HfZrMo4O16 (C2/m) was studied in SG4 (remark: doubtful: it includes the strain energy of another functional's geometry), where its excess enthalpy over a mechanical mixture of C2/m ZrMo2O8 and C2/m HfMo2O8 equals 0.018 meV per atom.